Computed values

Co₃Ni₃Si₄ (Pmm2), neutral missing nickel atom (v(Ni)) (next to 2 Co, 3 Ni and 6 Si), 30-atom simulation cell
functional: r2SCAN meta-GGA
mean outward relaxation of the nearest neighbours around the defect: -0.006 Å
displacement d_max of the most displaced host atom: 0.124 Å

Sn₄Si₃Ge₅ (P3m1), neutral tin-on-silicon antisite (Sn(Si)) (site 1 of 3), 36-atom simulation cell
functional: r2SCAN meta-GGA
mean outward relaxation of the nearest neighbours around the defect: 0.166 Å
displacement d_max of the most displaced host atom: 0.167 Å

BaMg6Ga4 (P-6m2), neutral Mg-on-Ga antisite (9-fold site), 33-atom cell
functional: r2SCAN meta-GGA
mean outward relaxation of the nearest neighbours around the defect: 0.089 Å
displacement d_max of the most displaced host atom: 0.100 Å

Zr₈Ga₄CN₃ (P-3m1), neutral missing nitrogen atom (v(N)) (site 1 of 2), 48-atom simulation cell
functional: r2SCAN meta-GGA
mean outward relaxation of the nearest neighbours around the defect: 0.076 Å
displacement d_max of the most displaced host atom: 0.088 Å

Sc₃Cu₄Si₂ (P-62m), neutral copper-on-silicon antisite (Cu(Si)), 27-atom simulation cell
functional: r2SCAN meta-GGA
mean outward relaxation of the nearest neighbours around the defect: 0.028 Å
displacement d_max of the most displaced host atom: 0.091 Å

Ti₆Ta₂Mo (P-3), neutral missing tantalum atom (v(Ta)), 27-atom simulation cell
functional: r2SCAN meta-GGA
mean outward relaxation of the nearest neighbours around the defect: -0.162 Å
displacement d_max of the most displaced host atom: 1.068 Å

SnB₂TiO₆ (R-3), neutral missing oxygen atom (v(O)), 40-atom simulation cell
functional: r2SCAN meta-GGA
mean outward relaxation of the nearest neighbours around the defect: -0.191 Å
displacement d_max of the most displaced host atom: 0.487 Å

Mg₅Y (R32), neutral magnesium-on-yttrium antisite (Mg(Y)), 24-atom simulation cell
functional: r2SCAN meta-GGA
mean outward relaxation of the nearest neighbours around the defect: -0.045 Å
displacement d_max of the most displaced host atom: 0.075 Å

TaRuCo (P6₃/mmc), neutral missing cobalt atom (v(Co)), 36-atom simulation cell
functional: r2SCAN meta-GGA
mean outward relaxation of the nearest neighbours around the defect: -0.003 Å
displacement d_max of the most displaced host atom: 0.139 Å

ordered GaP₀.₂₅As₀.₇₅ (P3m1), neutral phosphorus-on-gallium antisite (P(Ga)) (site 7 of 8), 48-atom simulation cell
functional: r2SCAN meta-GGA
mean outward relaxation of the nearest neighbours around the defect: 0.068 Å
displacement d_max of the most displaced host atom: 0.140 Å

LaPt2Al3 (P6/mmm), neutral Pt vacancy, 36-atom cell
functional: r2SCAN meta-GGA
mean outward relaxation of the nearest neighbours around the defect: 0.010 Å
displacement d_max of the most displaced host atom: 0.078 Å

Hf4ZnN2S (P-6m2), neutral N vacancy, 32-atom cell
functional: r2SCAN meta-GGA
mean outward relaxation of the nearest neighbours around the defect: 0.027 Å
displacement d_max of the most displaced host atom: 0.048 Å

LiRuBi₂O₆ (R3), neutral missing bismuth atom (v(Bi)) (site 1 of 2), 30-atom simulation cell
functional: r2SCAN meta-GGA
remark: not the ground state
mean outward relaxation of the nearest neighbours around the defect: 0.236 Å
displacement d_max of the most displaced host atom: 0.719 Å

Y₄PtGa₃ (P1), neutral gallium-on-yttrium antisite (Ga(Y)) (next to 3 Ga and 4 Pt), 32-atom simulation cell
functional: r2SCAN meta-GGA
mean outward relaxation of the nearest neighbours around the defect: 0.008 Å
displacement d_max of the most displaced host atom: 0.243 Å

Sc2Ag3 (I4/mmm), neutral Sc-on-Ag antisite (next to 6 Ag and 8 Sc), 25-atom cell
functional: r2SCAN meta-GGA
mean outward relaxation of the nearest neighbours around the defect: -0.017 Å
displacement d_max of the most displaced host atom: 0.182 Å

V₆RuPd (Pm-3), neutral missing ruthenium atom (Va(Ru)), 32-atom simulation cell
functional: r2SCAN meta-GGA
mean outward relaxation of the nearest neighbours around the defect: -0.001 Å
displacement d_max of the most displaced host atom: 0.011 Å

Co₆ZrSi₄ (P-6m2), neutral missing cobalt atom (v(Co)) (12-fold site), 33-atom simulation cell
functional: r2SCAN meta-GGA
mean outward relaxation of the nearest neighbours around the defect: -0.017 Å
displacement d_max of the most displaced host atom: 0.092 Å

FeCo₂PtNi₄ (P4mm), neutral missing cobalt atom (v(Co)), 32-atom simulation cell
functional: r2SCAN meta-GGA
mean outward relaxation of the nearest neighbours around the defect: -0.010 Å
displacement d_max of the most displaced host atom: 0.065 Å

Ti₃Ir₂NiAl₃ (P-62m), neutral missing titanium atom (v(Ti)), 27-atom simulation cell
functional: r2SCAN meta-GGA
mean outward relaxation of the nearest neighbours around the defect: -0.046 Å
displacement d_max of the most displaced host atom: 0.245 Å

Ba₂LaFe₃O₉ (P-3m1), neutral missing oxygen atom (v(O)) (site 2 of 2), 45-atom simulation cell
functional: r2SCAN meta-GGA
mean outward relaxation of the nearest neighbours around the defect: 0.141 Å
displacement d_max of the most displaced host atom: 0.351 Å

ScCuZrSe₄ (Imma), neutral missing selenium atom (v(Se)) (next to 1 Cu, 1 Sc and 2 Zr), 28-atom simulation cell
functional: r2SCAN meta-GGA
mean outward relaxation of the nearest neighbours around the defect: 0.445 Å
displacement d_max of the most displaced host atom: 0.725 Å

Ca₂TiIr₃ (P6₃/mmc), neutral missing titanium atom (v(Ti)), 36-atom simulation cell
functional: r2SCAN meta-GGA
mean outward relaxation of the nearest neighbours around the defect: 0.009 Å
displacement d_max of the most displaced host atom: 0.218 Å

BaSrCaFeO₆ (F-43m), neutral missing oxygen atom (v(O)), 30-atom simulation cell
functional: r2SCAN meta-GGA
mean outward relaxation of the nearest neighbours around the defect: 0.121 Å
displacement d_max of the most displaced host atom: 0.578 Å

CaCoPdGe₂ (I-4m2), neutral germanium-on-palladium antisite (Ge(Pd)), 25-atom simulation cell
functional: DFT (PBEsol)
mean outward relaxation of the nearest neighbours around the defect: 0.038 Å
displacement d_max of the most displaced host atom: 0.043 Å

ordered Hf₀.₅Zr₀.₅N (Pmmn), neutral missing nitrogen atom (v(N)), 32-atom simulation cell
functional: r2SCAN meta-GGA
mean outward relaxation of the nearest neighbours around the defect: 0.035 Å
displacement d_max of the most displaced host atom: 0.072 Å

V₆RhCu (Pm-3), neutral vanadium-on-copper antisite, 32-atom simulation cell
functional: r2SCAN meta-GGA
mean outward relaxation of the nearest neighbours around the defect: -0.009 Å
displacement d_max of the most displaced host atom: 0.012 Å

ordered Si₀.₅Ge₀.₃Sn₀.₂ (Imm2), neutral missing germanium atom (v(Ge)) (site 3 of 3), 30-atom simulation cell
functional: r2SCAN meta-GGA
mean outward relaxation of the nearest neighbours around the defect: -0.115 Å
displacement d_max of the most displaced host atom: 0.182 Å

Ti4Fe5Al (P4/mmm), neutral Al vacancy, 40-atom cell
functional: r2SCAN meta-GGA
remark: doubtful: a label or description may not fit the structure that was computed
mean outward relaxation of the nearest neighbours around the defect: -0.075 Å

SrAu₆Ga₄ (P-6m2), neutral missing gold atom (v(Au)) (4-fold site), 33-atom simulation cell
functional: r2SCAN meta-GGA
mean outward relaxation of the nearest neighbours around the defect: -0.490 Å
displacement d_max of the most displaced host atom: 0.899 Å

ordered Mg₀.₅Zn₀.₅O (P-4m2), neutral magnesium-on-zinc antisite (Mg(Zn)), 32-atom simulation cell
functional: r2SCAN meta-GGA
mean outward relaxation of the nearest neighbours around the defect: -0.011 Å
displacement d_max of the most displaced host atom: 0.020 Å

Sc₂HfGa₅ (I4mm), neutral missing scandium atom (v(Sc)), 64-atom simulation cell
functional: r2SCAN meta-GGA
mean outward relaxation of the nearest neighbours around the defect: -0.084 Å
displacement d_max of the most displaced host atom: 0.242 Å

monoclinic ordered Rb₀.₅K₀.₅TlCl₂ (P2/m, no. 10), neutral K on the Rb site, 32 atoms per supercell
functional: HSE06 hybrid DFT
mean outward relaxation of the nearest neighbours around the defect: -0.081 Å
displacement d_max of the most displaced host atom: 0.088 Å